- 10H-ZnS, +1.5% biaxial strain in (11-20), no Poisson relaxation: r²SCAN average nearest-neighbour interatomic distance 2.354 Å, min. S–1NN distance 2.353 Å, maximum distance from S to its first-shell neighbors 2.365 Å
- Cs3AgTe (P6_3/m), uniaxial ε_[0001] = -1.5%, ε_⊥ = 0: r²SCAN average nearest-neighbour interatomic distance 3.429 Å, min. Cs–1NN distance 3.497 Å, maximum distance from Cs to its first-shell neighbors 3.928 Å